First-principles data

TaMoC2 (tantalum molybdenum carbide) in P3, Nb replacing Ta (site 1 of 3), 1 in 9
functional: DFT-r2SCAN
near-Fermi-level density of states (DOS, window half-width ≈ 0.4 eV): 0.297 states/eV per atom

intermetallic Fe4Ni5PtCu2 in I4/mmm
functional: DFT-PBEsol
near-Fermi-level density of states (DOS, window half-width ≈ 0.4 eV): 0.942 states/eV per atom
degree of spin polarisation around E_F: -27.38 %
maximum spin magnetic moment on a single atom: 2.597 Bohr magnetons
mixing energy relative to Fe2Ni3Cu and Fe2Pt3Cu in the P4/mmm structure: 2.113 meV atom⁻¹